First-principles data

* TaTi3C2As2 [P3m1], B atom occupying a C lattice site (next to 6 Ti), 1 in 8: GGA-PBEsol energy of substitution 0.90 eV
* IrCuLaGe2 [I-4m2], Pd atom occupying an Ir lattice site, 1 in 5: vdW-DF-C09 (remark: doubtful: it includes the strain energy of another functional's geometry) energy of substitution -0.70 eV
* ZrTi6Sb6 [P6/mmm], Hf substituting for Ti, 1 in 12: PET-OMat-S (machine-learned potential) energy of substitution 0.37 eV
* Al3Ga2InP6 [P1], B atom occupying a Ga lattice site, 1 in 6: r²SCAN energy of substitution 1.32 eV
* mercury tungstate [C2/c], F atom occupying an O lattice site (4-fold site), 1 in 16: GGA-PBEsol energy of substitution 0.32 eV
* IrTiP [P31m], S atom occupying a P lattice site (9-fold site), 1 in 9: r²SCAN energy of substitution 0.92 eV
* Ni2Pt9Rh [P4/mmm], Cu atom occupying a Ni lattice site, 1 in 8: SevenNet-0 (machine-learned potential) energy of substitution -0.20 eV
* Heusler Co2FeGe, Cr atom occupying a Fe lattice site, 1 in 8: r²SCAN energy of substitution 0.18 eV
* Al3NiY3 [P-1], Cu atom occupying a Ni lattice site, 1 in 4: LDA (remark: doubtful: it includes the strain energy of another functional's geometry) energy of substitution 0.61 eV
* W2SSe3 [P3m1], Sb atom occupying a W lattice site (site 4 of 4), 1 in 12: optPBE-vdW (remark: doubtful: it includes the strain energy of another functional's geometry) energy of substitution 4.39 eV
* Cd2GeSiP4 [I-4], Sn atom occupying a P lattice site, 1 in 20: PET-OMat-S (machine-learned potential) energy of substitution 1.49 eV
* GaIn3As4 [Amm2], Ge atom occupying an In lattice site (site 2 of 4), 1 in 12: r²SCAN (remark: doubtful) energy of substitution 1.33 eV
* ZnAgMg2Ba [I4mm], Au atom occupying an Ag lattice site, 1 in 9: r²SCAN energy of substitution -1.10 eV
* Mg3HgSe4 [P-43m], Tl substituting for Hg, 1 in 4: GGA-PBEsol energy of substitution 0.55 eV
* Cd3Hg3S4Te2 [P3m1], I substituting for Te (site 1 of 2), 1 in 6: PET-OMat-S+D3(BJ) (machine-learned potential) energy of substitution -0.60 eV
* matlockite-type gadolinium oxychloride, Se atom occupying a Cl lattice site, 1 in 8: SOGGA (remark: doubtful: it includes the strain energy of another functional's geometry) energy of substitution 3.13 eV